According to MACE-MPA-0+D3(BJ) (machine-learned potential), Ga8Se5S3 (P3m1) ((0001) in-plane biaxial strain of -4.5%) has an elastic strain energy of 45.17 meV atom⁻¹ and a ⟨σ∥⟩ (tension positive) of -7.359 GPa.
At the SevenNet-0 (machine-learned potential) level, Co2RuSi6 (P-3m1) shows a formation energy per atom of -0.44 eV per atom.
At the DFT (PBEsol) level, YGaO3 (R32) (R32-ordered, unlike-pair fraction 71%) shows a calculated E_gap of 3.16 eV.
According to DFT (PBEsol), RbLaHf2S6 (P4/mmm) has an average volume per atom of 23.8 Å^3/atom.
According to DFT (PBEsol), FeCoO2 (P4/mmm) ((001)-plane biaxial strain: +1.5%, cell clamped out of plane) (remark: not the ground state) has a magnetization M of 1.74 Bohr magnetons per atom.
According to DFT (PBEsol), LaYAl2O6 (R32) has a CBM effective mass of 1.30 mₑ.
According to revTPSS, KCrAs2O7 (C2) has a largest local spin magnetic moment μ_spin of 2.751 Bohr magnetons.
According to PBE+D3(BJ), In3GaSe3S (P3m1) has a hole effective mass mh* harmonically averaged over directions of 0.161 mₑ.
At the GFN1-xTB (tight binding) level, WS2 (P6_3/mmc) ((0001) in-plane biaxial strain of -0.5%) shows an elastic strain energy of 0.651 meV atom⁻¹ and a ⟨σ∥⟩ (tension positive) of -1.234 GPa.
According to SevenNet-l3i5 (machine-learned potential), LiInSnO4 (Pmc2_1) has an average volume per atom of 12.6 Å^3/atom.
At the DFT-LDA level, CaSnO2 (Pmma) shows an average volume per atom of 14.7 Å^3/atom.
According to DFT (PBE), ScGaAl2N4 (Cm) (uniaxial [010] strain of -4.5%, laterally clamped) has a hole effective mass mh* harmonically averaged over directions of 1.143 mₑ, an elastic strain energy of 24.14 meV atom⁻¹ and a uniaxial stress σ (positive in tension) of -14.95 GPa.
According to PBE+D3(BJ), HfMo2ReS8 (P3m1) has a magnetization M of 0.04 Bohr magnetons per atom.
According to B3LYP, Bi2FeAlO6 (R3) ((0001) in-plane biaxial strain of +1.5%) has a largest local spin magnetic moment μ_spin of 4.117 Bohr magnetons.
According to DFT (PBEsol), SnGe5 (I-4m2) has a formation energy per atom of 0.03 eV per atom.
According to DFT (PBE), a two-dimensional crystal of WTaS4 has an electronic DOS in a window of about ±0.2 eV centered on the Fermi energy of 0.409 states/eV per atom.
At the DFT (PBEsol) level, RhCo11 (Pmm2) (+4.5% biaxial strain in the (100) plane, other dimensions held) shows an electronic DOS in a window of about ±0.4 eV centered on the Fermi energy of 1.115 states/eV per atom, a spin polarization ratio near the Fermi energy of -56.51 %, a largest local spin magnetic moment μ_spin of 1.752 Bohr magnetons, an elastic strain energy of 66.24 meV atom⁻¹ and a ⟨σ∥⟩ (tension positive) of 20.03 GPa.
At the PBE+D3 level, SrAl2Si2 (P-3m1) shows an average volume per atom of 22.2 Å^3/atom.
According to DFT (PBEsol), InScNiO4 (I4mm) has a formation energy per atom of -1.71 eV per atom.
According to DFT (PBE), RuNbO4 (Cmmm) ((001) in-plane biaxial strain of -2.4%) has an average volume per atom of 11.3 Å^3/atom.
At the r2SCAN meta-GGA level, Cd5SeTe4 (Imm2) shows a mass density of 5.641 g/cm³, a ⟨dNN⟩ of 2.768 angstrom, a lattice parameter a of 4.582 angstrom, a cell parameter along the b axis of 22.91 angstrom, a unit cell dimension c of 6.459 angstrom and a Cd-site bond length averaged over the 4 nearest neighbours of 2.804 angstrom.
According to MACE-MPA-0 (machine-learned potential), Ti2FePt3 (R-3m) has a formation energy per atom of -0.52 eV per atom.
At the PET-OMat-S (machine-learned potential) level, AuCuIn2Sn4 (P-3m1) ((10-10) in-plane biaxial strain of -0.8%) shows an elastic strain energy of 0.395 meV atom⁻¹ and a ⟨σ∥⟩ (tension positive) of -0.262 GPa.
At the r2SCAN meta-GGA level, InAl5N5Sb (P3m1) ((0001) in-plane biaxial strain of +2%) shows an electronic DOS in a window of about ±0.4 eV centered on the Fermi energy of 0.108 states/eV per atom, an elastic strain energy of 10.82 meV atom⁻¹ and a ⟨σ∥⟩ (tension positive) of 6.002 GPa.
According to DFT (PBEsol), TaVS5 (Pm) (under an applied pressure of 3 GPa) has a lattice parameter a of 4.540 angstrom, a cell parameter along the b axis of 4.009 angstrom, a unit cell dimension c of 7.276 angstrom, a mass density of 4.924 g/cm³, a ⟨dNN⟩ of 2.272 angstrom and a distance from sulfur to the closest atom in its first coordination shell of 2.198 angstrom.
At the DFT-LDA level, IrPb (Pm-3m) shows an electronic DOS in a window of about ±0.2 eV centered on the Fermi energy of 1.390 states/eV per atom and a Fermi velocity averaged over the Fermi surface of 3.463 10⁵ m/s.
According to PBE+D3(BJ), SbGaSe2Te (R3m) has an average volume per atom of 25.6 Å^3/atom.
At the DFT (PBEsol) level, HfWO5 (Pmn2_1) (under an applied pressure of 6 GPa) shows a calculated E_gap of 0.69 eV.
Experimentally, Ca2SiO4 (P-3m1) has a density of 2.96 g/cm³ (α, 1773 K, X-ray powder diffraction) and a = 5.527 Å (α, 1773 K, X-ray powder diffraction). At the r2SCAN meta-GGA level, α-Ca2SiO4 (P-3m1) shows a mass density of 3.142 g/cm³, a ⟨dNN⟩ of 1.800 angstrom, a lattice parameter a of 5.571 angstrom, a unit cell dimension c of 6.773 angstrom and a smallest separation between any calcium atom and another atom of 2.097 angstrom.
According to DFT (PBEsol), Ge2ZrSnO6 (Fm-3m) has a mass density of 5.646 g/cm³, a ⟨dNN⟩ of 2.183 angstrom, a lattice parameter a of 8.097 angstrom and a Ge-site bond length averaged over the 12 nearest neighbours of 2.863 angstrom.
At the r2SCAN meta-GGA level, AgAlTe2 (Pm) (remark: doubtful: it includes the strain energy of another functional's geometry) shows a formation energy per atom of -0.03 eV per atom.
At the r2SCAN meta-GGA level, CrCuAs (P-62m) (remark: not the ground state) shows a magnetization M of 1.33 Bohr magnetons per atom.